Simulation summary

We ran r²SCAN on interstitial Pd in anatase TiO2 (I41/amd) (in the lowest form on its migration path) (remark: not checked against measurements) and found that its ΔV<sub>rel</sub> (q = +2, E<sub>F</sub> = E<sub>V</sub>) is 10.0 Å^3 and its relaxation volume in charge state +2 with the Fermi level at the conduction band minimum is 8.9 Å^3.

When the B<sub>Si</sub>–Pt<sub>Si</sub> pair in Si (lowest-energy configuration for each charge state) is calculated with HSE06, the ΔV<sub>rel</sub> (q = -1, E<sub>F</sub> = E<sub>V</sub>) is -22.0 Å^3, the relaxation volume in charge state -1 with the Fermi level at the conduction band minimum is -19.2 Å^3, the formation energy shift per percent of tensile biaxial (001) strain, q = -1, at E<sub>F</sub> = E<sub>V</sub> is 169 meV/%, the dE_f/dε for uniaxial stress ∥ [110] (ε > 0 in tension, q = -1, E<sub>F</sub> = E<sub>VBM</sub>, min. over orientations) is 27 meV/% and the upper limit over orientations of the formation energy vs. tensile strain slope, uniaxial stress along [110], charge -1, Fermi energy at the valence band edge is 131 meV/%.

We ran r²SCAN on Mg on Si's site next to S on O's site in α-quartz SiO2 (P3221) (in its lowest form at each charge) (remark: not checked against measurements) and found that its Ω<sub>rel</sub> at q = 0 is 12.7 Å^3, its strain derivative of the formation energy in charge state 0 under tensile biaxial strain in the (001) plane is -15 meV/%, its minimum ∂E<sub>form</sub>/∂ε over orientations, uniaxial tension along [100] with lateral relaxation, charge state 0 is -71 meV/% and its maximum ∂E<sub>form</sub>/∂ε over orientations, uniaxial tension along [100] with lateral relaxation, charge state 0 is 34 meV/%.

When the F<sub>O</sub>–Ge<sub>Zr</sub> pair in m-ZrO<sub>2</sub> (lowest-energy configuration for each charge state) is calculated with r²SCAN (remark: not checked against measurements), the ΔV<sub>rel</sub> (q = +1, E<sub>F</sub> = E<sub>V</sub>) is -1.0 Å^3, the relaxation volume in charge state +1 with the Fermi level at the conduction band minimum is -0.9 Å^3, the formation energy shift per percent of tensile biaxial (001) strain, q = +1, at E<sub>F</sub> = E<sub>V</sub> is 146 meV/% and the slope of defect formation energy vs. tensile strain, uniaxial stress along [100], charge +1, Fermi level at the valence band edge is 43 meV/%.

We ran r²SCAN on B<sub>i</sub> migration in RuO<sub>2</sub> (P4<sub>2</sub>/mnm) (at the highest-energy transition state for diffusion along [001], B coordinated by 4 O) (remark: run without spin, though r2SCAN would give the crystal moments; rough, from a coarse k-mesh) and found that its relaxation volume is 8.8 Å^3.

When the C<sub>Si</sub>–Mg<sub>Si</sub> pair in 4H-SiC (lowest-energy configuration for each charge state) is calculated with DD-r2SCAN (remark: not checked against measurements), the ΔV<sub>rel</sub> (q = -2, E<sub>F</sub> = E<sub>V</sub>) is -1.8 Å^3, the relaxation volume in charge state -2 with the Fermi level at the conduction band minimum is -2.7 Å^3, the formation energy shift per percent of tensile biaxial (001) strain, q = -2, at E<sub>F</sub> = E<sub>V</sub> is 85 meV/%, the dE_f/dε for uniaxial stress ∥ [100] (ε > 0 in tension, q = -2, E<sub>F</sub> = E<sub>VBM</sub>, min. over orientations) is 7 meV/% and the upper limit over orientations of the formation energy vs. tensile strain slope, uniaxial stress along [100], charge -2, Fermi energy at the valence band edge is 52 meV/%.

We ran HSE06 on Zn on Ga's site next to a vacancy of Ga in zinc-blende GaP (F-43m) (in the lowest form on its migration path) (remark: the pair may not be bound; a rival form or path lies close; not checked against measurements) and found that its ΔV<sub>rel</sub> (q = -4, E<sub>F</sub> = E<sub>V</sub>) is -10.0 Å^3 and its relaxation volume in charge state -4 with the Fermi level at the conduction band minimum is 2.9 Å^3.

We ran r²SCAN on the O<sub>P</sub>–Si<sub>In</sub> pair in InP (lowest-energy configuration for each charge state) and found that its ΔV<sub>rel</sub> (q = +2, E<sub>F</sub> = E<sub>V</sub>) is -12.2 Å^3, its relaxation volume in charge state +2 with the Fermi level at the conduction band minimum is 15.2 Å^3, its min. slope of formation energy vs. (001) biaxial tensile strain across orientational variants of the defect, q = +2, E<sub>F</sub> = VBM is 16 meV/%, its largest (most positive) strain derivative of the formation energy among defect orientations, (001) biaxial tension, charge state +2, Fermi level at the valence band maximum is 109 meV/%, its dE_f/dε for uniaxial stress ∥ [110] (ε > 0 in tension, q = +2, E<sub>F</sub> = E<sub>VBM</sub>, min. over orientations) is -9 meV/% and its upper limit over orientations of the formation energy vs. tensile strain slope, uniaxial stress along [110], charge +2, Fermi energy at the valence band edge is 87 meV/%.

We ran DD-r2SCAN on the Sn<sub>Hf</sub>–Sn<sub>Hf</sub> pair in monoclinic HfO<sub>2</sub> (P2<sub>1</sub>/c) (lowest-energy configuration for each charge state) (remark: not checked against measurements) and found that its ΔV<sub>rel</sub> (q = +1, E<sub>F</sub> = E<sub>V</sub>) is 0.8 Å^3 and its relaxation volume in charge state +1 with the Fermi level at the conduction band minimum is 2.0 Å^3.

When the point defect Sb<sub>Ga</sub> in GaSb (lowest-energy configuration for each charge state) is calculated with r²SCAN (remark: not checked against measurements), the ΔV<sub>rel</sub> (q = +2, E<sub>F</sub> = E<sub>V</sub>) is 21.8 Å^3, the relaxation volume in charge state +2 with the Fermi level at the conduction band minimum is 67.0 Å^3, the formation energy shift per percent of tensile biaxial (001) strain, q = +2, at E<sub>F</sub> = E<sub>V</sub> is -84 meV/% and the slope of defect formation energy vs. tensile strain, uniaxial stress along [110], charge +2, Fermi level at the valence band edge is -41 meV/%.

When a vanadium-on-gallium substitution in monoclinic Ga<sub>2</sub>O<sub>3</sub> (lowest-energy configuration for each charge state) is calculated with DD-r2SCAN (remark: not checked against measurements), the Ω<sub>rel</sub> at q = 0 is 1.9 Å^3.

When the point defect Pt<sub>i</sub> in cubic Y<sub>2</sub>O<sub>3</sub> (at the lowest point of the migration energy curve) is calculated with r²SCAN (remark: not checked against measurements), the Ω<sub>rel</sub> at q = 0 is 21.4 Å^3.

We ran r²SCAN on Ga on Hf's site next to interstitial H in HfZrO4 (Pc) (an ordered alloy, in its lowest form at each charge) (remark: not checked against measurements) and found that its Ω<sub>rel</sub> at q = 0 is 1.2 Å^3, its strain derivative of the formation energy in charge state 0 under tensile biaxial strain in the (001) plane is 1 meV/% and its strain derivative of the defect formation energy under uniaxial tension along [100], charge state 0 is -58 meV/%.

We ran DD-r2SCAN on the Si<sub>As</sub>–Li<sub>i</sub> pair in GaAs (lowest-energy configuration for each charge state) and found that its Ω<sub>rel</sub> at q = 0 is 6.4 Å^3, its strain derivative of the formation energy in charge state 0 under tensile biaxial strain in the (001) plane is -34 meV/%, its minimum ∂E<sub>form</sub>/∂ε over orientations, uniaxial tension along [110] with lateral relaxation, charge state 0 is -19 meV/% and its maximum ∂E<sub>form</sub>/∂ε over orientations, uniaxial tension along [110] with lateral relaxation, charge state 0 is -14 meV/%.

We ran r²SCAN on Be on Al's site next to Li on Al's site in wurtzite AlN (P63mc) (in its lowest form at each charge) (remark: not checked against measurements) and found that its ΔV<sub>rel</sub> (q = -1, E<sub>F</sub> = E<sub>V</sub>) is -0.6 Å^3, its relaxation volume in charge state -1 with the Fermi level at the conduction band minimum is -7.3 Å^3, its formation energy shift per percent of tensile biaxial (001) strain, q = -1, at E<sub>F</sub> = E<sub>V</sub> is -135 meV/%, its dE_f/dε for uniaxial stress ∥ [100] (ε > 0 in tension, q = -1, E<sub>F</sub> = E<sub>VBM</sub>, min. over orientations) is -65 meV/% and its upper limit over orientations of the formation energy vs. tensile strain slope, uniaxial stress along [100], charge -1, Fermi energy at the valence band edge is -38 meV/%.

We ran PBEsol on the Te<sub>C</sub>–V<sub>C</sub> pair in diamond (C) (at the lowest point of the migration energy curve) (remark: depends on the cell's size; the same calculation in r2SCAN missed its lab check) and found that its Ω<sub>rel</sub> at q = 0 is 10.4 Å^3.

When Ca on Ga's site next to Si on Ga's site in wurtzite GaN (P63mc) (in its lowest form at each charge) is calculated with HSEsol (remark: not checked against measurements), the ΔV<sub>rel</sub> (q = +1, E<sub>F</sub> = E<sub>V</sub>) is 5.6 Å^3, the relaxation volume in charge state +1 with the Fermi level at the conduction band minimum is 11.5 Å^3, the formation energy shift per percent of tensile biaxial (001) strain, q = +1, at E<sub>F</sub> = E<sub>V</sub> is -189 meV/%, the dE_f/dε for uniaxial stress ∥ [100] (ε > 0 in tension, q = +1, E<sub>F</sub> = E<sub>VBM</sub>, min. over orientations) is -92 meV/% and the upper limit over orientations of the formation energy vs. tensile strain slope, uniaxial stress along [100], charge +1, Fermi energy at the valence band edge is -46 meV/%.

We ran HSE06 on C on Si's site next to Ti on Si's site in beta-Si3N4 (P63/m) (in its lowest form at each charge) (remark: not checked against measurements) and found that its Ω<sub>rel</sub> at q = 0 is -4.8 Å^3, its strain derivative of the formation energy in charge state 0 under tensile biaxial strain in the (001) plane is 147 meV/%, its minimum ∂E<sub>form</sub>/∂ε over orientations, uniaxial tension along [100] with lateral relaxation, charge state 0 is -38 meV/% and its maximum ∂E<sub>form</sub>/∂ε over orientations, uniaxial tension along [100] with lateral relaxation, charge state 0 is 87 meV/%.

We ran DD-r2SCAN on the C<sub>N</sub>–C<sub>N</sub> pair in BN (F-43m) (lowest-energy configuration for each charge state) (remark: not checked against measurements) and found that its ΔV<sub>rel</sub> (q = -1, E<sub>F</sub> = E<sub>V</sub>) is 4.0 Å^3, its relaxation volume in charge state -1 with the Fermi level at the conduction band minimum is 3.4 Å^3, its min. slope of formation energy vs. (001) biaxial tensile strain across orientational variants of the defect, q = -1, E<sub>F</sub> = VBM is -200 meV/%, its largest (most positive) strain derivative of the formation energy among defect orientations, (001) biaxial tension, charge state -1, Fermi level at the valence band maximum is -82 meV/%, its dE_f/dε for uniaxial stress ∥ [110] (ε > 0 in tension, q = -1, E<sub>F</sub> = E<sub>VBM</sub>, min. over orientations) is -101 meV/% and its upper limit over orientations of the formation energy vs. tensile strain slope, uniaxial stress along [110], charge -1, Fermi energy at the valence band edge is 10 meV/%.

We ran r²SCAN on an added Pd atom in CoSi<sub>2</sub> (Fm-3m) (kick-out configuration on an Co site) and found that its relaxation volume in a 192-site supercell is 11.4 Å^3, its shortest defect–Si distance is 2.46 Å and its Bader charge on the Pd point-defect atom is -1.40 e.

We ran HSE06 on Cl on S's site next to a vacancy of Zn in zinc-blende ZnS (F-43m) (in its lowest form at each charge) (remark: not checked against measurements) and found that its ΔV<sub>rel</sub> (q = -1, E<sub>F</sub> = E<sub>V</sub>) is -3.9 Å^3, its relaxation volume in charge state -1 with the Fermi level at the conduction band minimum is -14.0 Å^3, its formation energy shift per percent of tensile biaxial (001) strain, q = -1, at E<sub>F</sub> = E<sub>V</sub> is 15 meV/% and its slope of defect formation energy vs. tensile strain, uniaxial stress along [110], charge -1, Fermi level at the valence band edge is 8 meV/%.

When the point defect Sr<sub>La</sub> in rhombohedral LaAlO<sub>3</sub> (lowest-energy configuration for each charge state) is calculated with HSE06 (remark: rough, as the host's stress is far from linear; not checked against measurements), the ΔV<sub>rel</sub> (q = -1, E<sub>F</sub> = E<sub>V</sub>) is 0.3 Å^3, the relaxation volume in charge state -1 with the Fermi level at the conduction band minimum is 1.8 Å^3, the formation energy shift per percent of tensile biaxial (001) strain, q = -1, at E<sub>F</sub> = E<sub>V</sub> is 9 meV/% and the slope of defect formation energy vs. tensile strain, uniaxial stress along [100], charge -1, Fermi level at the valence band edge is 2 meV/%.

When Zr on In's site next to interstitial O in bixbyite In2O3 (Ia-3) (in its lowest form at each charge) is calculated with r²SCAN (remark: not checked against measurements), the ΔV<sub>rel</sub> (q = -1, E<sub>F</sub> = E<sub>V</sub>) is 6.9 Å^3, the relaxation volume in charge state -1 with the Fermi level at the conduction band minimum is 1.5 Å^3, the min. slope of formation energy vs. (001) biaxial tensile strain across orientational variants of the defect, q = -1, E<sub>F</sub> = VBM is -77 meV/%, the largest (most positive) strain derivative of the formation energy among defect orientations, (001) biaxial tension, charge state -1, Fermi level at the valence band maximum is -69 meV/%, the dE_f/dε for uniaxial stress ∥ [110] (ε > 0 in tension, q = -1, E<sub>F</sub> = E<sub>VBM</sub>, min. over orientations) is -49 meV/% and the upper limit over orientations of the formation energy vs. tensile strain slope, uniaxial stress along [110], charge -1, Fermi energy at the valence band edge is 0 meV/%.

We ran r²SCAN on the N<sub>O</sub>–P<sub>Si</sub> pair in ZrSiO<sub>4</sub> (I4<sub>1</sub>/amd) (lowest-energy configuration for each charge state) (remark: not checked against measurements) and found that its Ω<sub>rel</sub> at q = 0 is -0.4 Å^3, its strain derivative of the formation energy in charge state 0 under tensile biaxial strain in the (001) plane is -24 meV/%, its minimum ∂E<sub>form</sub>/∂ε over orientations, uniaxial tension along [100] with lateral relaxation, charge state 0 is -16 meV/% and its maximum ∂E<sub>form</sub>/∂ε over orientations, uniaxial tension along [100] with lateral relaxation, charge state 0 is -7 meV/%.

We ran RPBE on the Re<sub>Ta</sub>–V<sub>Ta</sub> pair in theta-TaN (P-6m2) (at the lowest point of the migration energy curve) (remark: a rival form or path lies close; not checked against measurements) and found that its relaxation volume is -6.3 Å^3.

When the Nb<sub>Sn</sub>–Zn<sub>Sn</sub> pair in cassiterite (SnO<sub>2</sub>) (lowest-energy configuration for each charge state) is calculated with DD-r2SCAN (remark: not checked against measurements), the ΔV<sub>rel</sub> (q = -1, E<sub>F</sub> = E<sub>V</sub>) is 0.0 Å^3, the relaxation volume in charge state -1 with the Fermi level at the conduction band minimum is -8.6 Å^3, the formation energy shift per percent of tensile biaxial (001) strain, q = -1, at E<sub>F</sub> = E<sub>V</sub> is -30 meV/% and the slope of defect formation energy vs. tensile strain, uniaxial stress along [100], charge -1, Fermi level at the valence band edge is -6 meV/%.

We ran DD-r2SCAN on Al on Si's site next to B on Si's site in HfSiO4 (I41/amd) (in its lowest form at each charge) (remark: the pair may not be bound; not checked against measurements) and found that its ΔV<sub>rel</sub> (q = -2, E<sub>F</sub> = E<sub>V</sub>) is -0.7 Å^3, its relaxation volume in charge state -2 with the Fermi level at the conduction band minimum is -8.4 Å^3, its formation energy shift per percent of tensile biaxial (001) strain, q = -2, at E<sub>F</sub> = E<sub>V</sub> is 44 meV/%, its dE_f/dε for uniaxial stress ∥ [100] (ε > 0 in tension, q = -2, E<sub>F</sub> = E<sub>VBM</sub>, min. over orientations) is 20 meV/% and its upper limit over orientations of the formation energy vs. tensile strain slope, uniaxial stress along [100], charge -2, Fermi energy at the valence band edge is 22 meV/%.

We ran PBEsol on the point defect N<sub>i</sub> in fluorite CaF<sub>2</sub> (at the lowest point of the migration energy curve) (remark: a rival form or path lies close; not checked against measurements) and found that its ΔV<sub>rel</sub> (q = -1, E<sub>F</sub> = E<sub>V</sub>) is 12.8 Å^3 and its relaxation volume in charge state -1 with the Fermi level at the conduction band minimum is 2.0 Å^3.

When the N<sub>O</sub>–Si<sub>Al</sub> pair in theta-Al<sub>2</sub>O<sub>3</sub> (lowest-energy configuration for each charge state) is calculated with r²SCAN (remark: not checked against measurements), the Ω<sub>rel</sub> at q = 0 is -0.5 Å^3, the strain derivative of the formation energy in charge state 0 under tensile biaxial strain in the (001) plane is -15 meV/% and the strain derivative of the defect formation energy under uniaxial tension along [100], charge state 0 is -29 meV/%.

When interstitial Ni in Si2N2O (Cmc21) (in the lowest form on its migration path) is calculated with HSE06 (remark: a rival form or path lies close; not checked against measurements), the ΔV<sub>rel</sub> (q = +1, E<sub>F</sub> = E<sub>V</sub>) is -3.2 Å^3 and the relaxation volume in charge state +1 with the Fermi level at the conduction band minimum is 6.1 Å^3.

When the Y<sub>La</sub>–Y<sub>La</sub> pair in hexagonal La<sub>2</sub>O<sub>3</sub> (lowest-energy configuration for each charge state) is calculated with HSE06 (remark: not checked against measurements), the Ω<sub>rel</sub> at q = 0 is -13.8 Å^3, the strain derivative of the formation energy in charge state 0 under tensile biaxial strain in the (001) plane is 145 meV/%, the minimum ∂E<sub>form</sub>/∂ε over orientations, uniaxial tension along [100] with lateral relaxation, charge state 0 is 23 meV/% and the maximum ∂E<sub>form</sub>/∂ε over orientations, uniaxial tension along [100] with lateral relaxation, charge state 0 is 27 meV/%.

We ran r²SCAN on the bound Br–vacancy pair, with the vacancy on the Ni site, in NiSi (Pnma) (Br coordination: 5 Ni + 3 Si, one Si atom shifted from Si site to Ni site) (remark: rough, from a coarse k-mesh) and found that its relaxation volume is 16.2 Å^3.